DFT results

Calculations on tetrakis(dimethylamido)hafnium adsorbed on a full inhibitor layer of chlorotrimethylsilane (bound by SiMe3Cl → SiC3H9* + Cl*; 2.0 per nm²), less one molecule per cell, on clean tungsten (110) surface (1.48 nm² periodic slab model) with transition-state theory on optB88-vdW//r2SCAN+rVV10 (remark: not checked against measurements; the inhibitors move aside, over an unknown barrier; with estimated vibrations) yield an activation energy of non-dissociative desorption at 250 °C (Arrhenius) of 2.30 eV, a log10 of the molecular desorption rate constant in s⁻¹ at 150 °C of -3.8, a log10 of the molecular desorption rate constant in s⁻¹ at 250 °C of 1.5 and a log10 of the molecular desorption rate constant in s⁻¹ at 350 °C of 5.0.

Calculations on HfCl4 adsorbed on a full inhibitor layer of methanethiol (bound by MeSH → CH3S* + ½ H2; 6.3 per nm²), less one molecule per cell, on clean ruthenium (0001) surface (1.57 nm² periodic slab model) with transition-state theory on rev-vdW-DF2//r2SCAN+rVV10 (remark: not checked against measurements; with estimated vibrations) yield an activation energy of non-dissociative desorption at 250 °C (Arrhenius) of 1.39 eV, a log10 of the molecular desorption rate constant in s⁻¹ at 150 °C of 1.0, a log10 of the molecular desorption rate constant in s⁻¹ at 250 °C of 4.2 and a log10 of the molecular desorption rate constant in s⁻¹ at 350 °C of 6.3.

Calculations on (benzene)(1,3-cyclohexadiene)ruthenium adsorbed on amorphous HfO2 with 6.7 OH per nm² (1.19 nm² cell) with transition-state theory on optB88-vdW//r2SCAN+rVV10 (remark: not checked against measurements; one patch of a glass that a learned potential made) yield an activation energy of non-dissociative desorption at 250 °C (Arrhenius) of 1.23 eV, a log10 of the molecular desorption rate constant in s⁻¹ at 150 °C of 3.0, a log10 of the molecular desorption rate constant in s⁻¹ at 250 °C of 5.9, a log10 of the molecular desorption rate constant in s⁻¹ at 350 °C of 7.7 and a log10 of the molecular desorption rate constant in s⁻¹ at 450 °C of 9.1.

Calculations on HfCl4 adsorbed on a full inhibitor layer of bis(dimethylamino)dimethylsilane (bound by SiMe2(NMe2)2 → SiC6H17N2* + ½ H2; 2.0 per nm²), less one molecule per cell, on clean molybdenum (110) surface (1.54 nm² periodic slab model) with transition-state theory on r2SCAN+rVV10 (remark: not checked against measurements; with estimated vibrations) yield an activation energy of non-dissociative desorption at 250 °C (Arrhenius) of 2.87 eV, a log10(ν_des / s⁻¹) for desorption of the intact molecule at 250 °C of 17.1, a log10 of the molecular desorption rate constant in s⁻¹ at 150 °C of -17.1, a log10 of the molecular desorption rate constant in s⁻¹ at 250 °C of -10.6 and a log10 of the molecular desorption rate constant in s⁻¹ at 350 °C of -6.1.

Calculations on tetrakis(dimethylamido)molybdenum adsorbed on amorphous Si₃N₄ with 4.3 NH₂ and 4.3 NH per 100 Å² of surface (1.16 nm² periodic slab model) with transition-state theory on HSE06-D3(BJ)//r2SCAN+rVV10 (remark: not checked against measurements; one patch of a glass that a learned potential made; the reference surface relaxed to a lower form; the slab has a lower form) yield an activation energy of non-dissociative desorption at 250 °C (Arrhenius) of 0.88 eV, a log10 of the molecular desorption rate constant in s⁻¹ at 150 °C of 8.0, a log10 of the molecular desorption rate constant in s⁻¹ at 250 °C of 10.1, a log10 of the molecular desorption rate constant in s⁻¹ at 350 °C of 11.4 and a log10 of the molecular desorption rate constant in s⁻¹ at 450 °C of 12.4.

With transition-state theory on optB88-vdW//r2SCAN+rVV10, we obtain for MoO2Cl2 adsorbed on a full inhibitor layer of aniline (bound by aniline → C6H6N* + H*; 1.4 per nm²), less one molecule per cell, on dried amorphous SiO2, with strained, exposed Si and 1.4 free OH per nm² (1.45 nm² cell) (remark: not checked against measurements; one patch of a glass that a learned potential made; the slab has a lower form; with estimated vibrations) an activation energy of non-dissociative desorption at 400 °C (Arrhenius) of 0.76 eV, a log10 of the molecular desorption rate constant in s⁻¹ at 250 °C of 9.9, a log10 of the molecular desorption rate constant in s⁻¹ at 400 °C of 11.6 and a log10 of the molecular desorption rate constant in s⁻¹ at 550 °C of 12.6.

Calculations on MoCl5 adsorbed on a full inhibitor layer of butylamine (bound by BuNH2 → C4H10N* + ½ H2; 5.6 per nm²) on bare TiN(100) (1.78 nm² cell) with transition-state theory on rev-vdW-DF2//r2SCAN+rVV10 (remark: not checked against measurements; the adsorbed precursor is ionized, so this holds only at about one per cell; with estimated vibrations) yield an activation energy of non-dissociative desorption at 400 °C (Arrhenius) of 1.08 eV, a log10 of the molecular desorption rate constant in s⁻¹ at 250 °C of 6.4, a log10 of the molecular desorption rate constant in s⁻¹ at 400 °C of 8.8 and a log10 of the molecular desorption rate constant in s⁻¹ at 550 °C of 10.2.

With transition-state theory on r2SCAN+rVV10, we obtain for MoCl5 adsorbed on a full inhibitor layer of (dimethylamino)trimethylsilane (bound by SiMe3(NMe2) → SiC5H14N* + ½ H2; 1.8 per nm²) on clean platinum (111) surface (1.67 nm² periodic slab model) (remark: not checked against measurements; the inhibitors move aside, over an unknown barrier; with estimated vibrations) an activation energy of non-dissociative desorption at 400 °C (Arrhenius) of 2.06 eV, a log10(ν_des / s⁻¹) for desorption of the intact molecule at 400 °C of 18.2, a log10 of the molecular desorption rate constant in s⁻¹ at 250 °C of -1.7, a log10 of the molecular desorption rate constant in s⁻¹ at 400 °C of 2.7 and a log10 of the molecular desorption rate constant in s⁻¹ at 550 °C of 5.5.

Calculations on MoO2Cl2 adsorbed on a full inhibitor layer of (dimethylamino)trimethylsilane (bound by SiMe3(NMe2) + H* → SiC3H9* + C2H7N; 2.7 per nm²) on amorphous Al2O3 with 7.2 OH per nm² (1.11 nm² cell) with transition-state theory on r2SCAN+rVV10 (remark: not checked against measurements; one patch of a glass that a learned potential made; the slab has a lower form; with estimated vibrations) yield an activation energy of non-dissociative desorption at 400 °C (Arrhenius) of 0.50 eV, a log10(ν_des / s⁻¹) for desorption of the intact molecule at 400 °C of 16.4, a log10 of the molecular desorption rate constant in s⁻¹ at 250 °C of 11.5 and a log10 of the molecular desorption rate constant in s⁻¹ at 400 °C of 12.7.

Calculations on HfCl4 adsorbed on a full inhibitor layer of acetic acid (bound by AcOH + OH* → C2H3O2* + H2O; 4.1 per nm²), less one molecule per cell, on amorphous TiO₂ surface bearing 4.1 OH groups per nm² (1.46 nm² periodic slab model) with transition-state theory on optB88-vdW//r2SCAN+rVV10 (remark: not checked against measurements; one patch of a glass that a learned potential made; with estimated vibrations) yield an activation energy of non-dissociative desorption at 250 °C (Arrhenius) of 1.19 eV, a log10 of the molecular desorption rate constant in s⁻¹ at 150 °C of 3.1, a log10 of the molecular desorption rate constant in s⁻¹ at 250 °C of 5.9 and a log10 of the molecular desorption rate constant in s⁻¹ at 350 °C of 7.7.

With transition-state theory on rev-vdW-DF2//r2SCAN+rVV10, we obtain for tetrakis(ethylmethylamido)hafnium adsorbed on a full inhibitor layer of acetylacetone (enol) (bound by Hacac → C5H7O2* + ½ H2; 2.7 per nm²), less one molecule per cell, on clean copper (111) surface (1.48 nm² periodic slab model) (remark: not checked against measurements; with estimated vibrations) an activation energy of non-dissociative desorption at 250 °C (Arrhenius) of 0.86 eV, a log10 of the molecular desorption rate constant in s⁻¹ at 150 °C of 10.2 and a log10 of the molecular desorption rate constant in s⁻¹ at 250 °C of 12.2.